| formula | theory | remark | ZPE corr. at the pass-through TS vs. free gas [eV] |
|---|---|---|---|
| one HCl molecule on free-standing monolayer h-BN with a six-atom hole (one ring) whose 6 rim atoms each carry one H | r2SCAN+rVV10 | - | 0.071 |
| one H2 molecule on free-standing graphene with a divacancy | r2SCAN+rVV10 | the molecule can also react with the sheet | 0.322 |